Computed values

yttrium (0001) surface with adsorbed O atoms
functional: r²SCAN (VASP, four layers)
O adatom adsorption energy (1/4 ML): -6.66 eV

a Σ3(112) grain boundary in W with F in hole 1 and Si in hole 3 and S for its tight atom, in a 3-fold cell
functional: HSE06 (our DFT code, on a learned potential's structure, coarse mesh)
GB segregation energy E_seg per defect: -0.48 eV

a (11-23) grain boundary in Ru with S in hole 2
functional: r²SCAN (our DFT code, on a learned potential's structure, grain ang: 15, mesh ang: 32, relaxed ang: 10)
GB segregation energy E_seg per defect: -2.41 eV

O–Si(IV)–O hop of bismuth around site 60 (∠Si–O–Si = 131° and 129°) in model C of amorphous SiO2
functional: HSE
E_mig: 1.94 eV

Mo Σ3(111) GB + V_Mo (tight site)
functional: r²SCAN
GB segregation energy E_seg per defect: -3.12 eV
γ_GB: 1.98 J/m2
excess volume per unit grain boundary area: 0.307 Å
area-specific resistance: 0.779 fΩ m²

a Σ11(332) grain boundary in Mo with C in hole 3 and C for its roomy atom and C for its tight atom
functional: r²SCAN
excess volume per unit grain boundary area: 1.03 Å
area-specific resistance: 1.295 fΩ m²

W Σ3(112) grain boundary with Si substituted at the tight site
functional: PET-MAD (a learned potential)
GB segregation energy E_seg per defect: -0.67 eV
γ_GB: -0.14 J/m2
excess volume per unit grain boundary area: 1.11 Å

oxygen on Ti(0001), after 100 L of O2 at 350 K
functional: kinetic Monte Carlo on BEEF-vdW (VASP)
oxygen coverage θ_O: 1 ML

(10-12) ruthenium grain boundary decorated with an interstitial S atom in void 1 and a substitutional O atom on the dilated lattice site
functional: LDA (SIESTA, on a learned potential's structure, single-ζ)
area-specific resistance: 1.029 fΩ m²

Al(SiH3) + H3Si–SiH2Cl insertion reaction
functional: MP2 (Psi4, basis: jun-cc-pV(Q+d)Z)
energy of the insertion transition state relative to the free reactants: -2.78 kJ/mol

As for Si in plane 2 (site 1, with 4 Si as neighbours) at a contact of amorphous Ni0.50Si0.50 on Si, sample 3
functional: r²SCAN
excess volume introduced by the dopant: 2.15 Å³
energy retained once the dopant has been removed: 0.00084 eV
unsigned residual change in volume following dopant removal: 0.14 Å³

Ir Σ3(111) grain boundary with S substituted at the loose site (3× supercell)
functional: LDA (Quantum ESPRESSO, on a learned potential's structure, mesh ang: 32)
GB segregation energy E_seg per defect: -0.17 eV

O adlayer on a monolayer Ru film atop Re on Tc(0001) under an imposed strain of +2.2%
functional: the mean of r²SCAN and BEEF-vdW
O adatom adsorption energy (1/4 ML): -3.05 eV
energy of interchanging the first and second layers of the O-covered surface: -0.078 eV atom⁻¹

a-Ti0.50(Si,Ge)0.50/Si0.5Ge0.5 interface with S replacing Si in the amorphous film (site 1, neighboring 3 Ge and 1 Si, wide sample 6)
functional: a tunnelling model on HSE06 + SOC
log₁₀[ρ_c/(Ω cm²)]: -8.84

Σ11(113) GB in Mo with interstitial S at site 2
functional: r²SCAN (our DFT code, on a learned potential's structure, lead ang: 30, mesh ang: 28, transmission mesh ang: 130)
area-specific resistance: 1.030 fΩ m²

Al_Si defect coordinated to 4 Ti and 2 Si at site 3 in plane 1 of Si/a-Ti0.50Si0.50 junction sample 6
functional: HSE06 + SOC
impurity segregation energy from the bulk: -1.14 eV
change in electron barrier height (ΔΦ_B,n): 0.097 eV

Si0.5Ge0.5 contacted by amorphous Ti0.33(Si,Ge)0.67 (sample 2) with Ga in place of Ge at site 3 of plane 2 (neighboring atoms: 2 Ge, 2 Si)
functional: r²SCAN
excess volume introduced by the dopant: -3.62 Å³
energy retained once the dopant has been removed: -0.0014 eV
unsigned residual change in volume following dopant removal: 0.16 Å³

As-on-Si defect in atomic layer 1 (site 1, next to 4 Si atoms) of the Si/amorphous Pt0.50Si0.50 junction, sample 1
functional: HSE06 (VASP, unrelaxed, k points: 4)
impurity segregation energy from the bulk: -0.98 eV
change in electron barrier height (ΔΦ_B,n): -0.399 eV

Sn for Si in plane 1 (site 2, with 3 Co and 4 Si as neighbours) at a contact of amorphous Co0.50Si0.50 on Si, sample 1
functional: r²SCAN
excess volume introduced by the dopant: 4.91 Å³
energy retained once the dopant has been removed: 0.00059 eV
unsigned residual change in volume following dopant removal: 0.15 Å³

a Σ5(310) grain boundary in Cu
functional: r²SCAN (CP2K, on a learned potential's structure, transmission mesh ang: 130)
area-specific resistance: 0.15 fΩ m²

Si hop in a-SiO2 (model F, q = +1, path 24 across Si⁴⁺–O–Si⁴⁺, θ(Si–O–Si) = 131°)
functional: HSE06 (CP2K, on relaxed structures, arrangements: 3, cutoff ry: 1200, force limit: 0.02, mesh: 1)
defect formation energy E_form (atom referenced to its energy in c-Si, reference host in the same charge state): -0.35 eV

Si⁰ → Si²⁺ → O hop of Sb in Si(110)/SiO2 interface model C (entry 46, d_Si-Si = 2.36 Å, θ_Si-O-Si = 141°)
functional: HSE06 (CP2K, on a learned potential's structure, mesh: 2)
E_mig: 0.51 eV

P for Si in plane 4 (site 3, with 4 Si as neighbours) at a contact of amorphous Co0.50Si0.50 on Si, sample 2
functional: r²SCAN
excess volume introduced by the dopant: -0.678 Å³
energy retained once the dopant has been removed: 0.00021 eV
unsigned residual change in volume following dopant removal: 0.22 Å³

oxygen on a monolayer of Ir on Ir on Pt(111) at +0.6% strain
functional: the mean of r²SCAN and BEEF-vdW
O adatom adsorption energy (1/4 ML): -1.85 eV
work-function change Δφ at 1/4 monolayer: 0.07 eV
energy of interchanging the first and second layers of the O-covered surface: 0.00 eV atom⁻¹

B-on-Si defect in atomic layer 5 (site 1, next to 4 Si atoms) of the Si/amorphous Ti0.50Si0.50 junction, sample 23
functional: a tunnelling model on HSE06 + SOC
log₁₀[ρ_c/(Ω cm²)]: -9.39

chemisorbed O on 1 ML Pd/Pt(111) after dosing 10 L of O2 at 450 K
functional: r²SCAN (VASP)
differential E_ads(O) at final coverage: -1.45 eV
average adsorption energy per O atom: -1.44 eV

oxygen on Ru_ML/Pd(111)
functional: BEEF-vdW (Quantum ESPRESSO, free layers: 2, k points: 12, layers: 4)
O adatom adsorption energy (1/4 ML): -3.15 eV

Ru(10-14) GB
functional: LDA (CP2K, on a learned potential's structure, mesh ang: 28, transmission mesh ang: 130)
area-specific resistance: 0.606 fΩ m²

a (20-21) grain boundary in Ru with O in hole 1 and C in hole 2
functional: r²SCAN
excess volume per unit grain boundary area: 0.591 Å
area-specific resistance: 0.836 fΩ m²

compound H2(H3C)Si–OCH3
functional: r²SCAN-D4 (Psi4)
energy of reaction with atomic F: -1.914 eV

S_i in the a-Ti0.50Si0.50 layer of a contact to Si (site 3, coordination 1 Ti + 4 Si, sample 6)
functional: r²SCAN
excess volume introduced by the dopant: 12.6 Å³
energy retained once the dopant has been removed: 0.00046 eV
unsigned residual change in volume following dopant removal: 0.0099 Å³

O adsorbed on monolayer Co on Ni(111) under +2% strain
functional: the mean of r²SCAN and BEEF-vdW
O adatom adsorption energy (1/4 ML): -2.76 eV
ΔE_ads(O, 1/4 → 1/2 ML): -1.78 eV
adsorption energy of oxygen on increasing the coverage from 1/2 to 1 ML: -1.22 eV
work-function change Δφ at 1/4 monolayer: 0.50 eV
perpendicular O–substrate stretch at θ = 1/4 ML: 470 1/cm
energy of interchanging the first and second layers of the O-covered surface: 0.054 eV atom⁻¹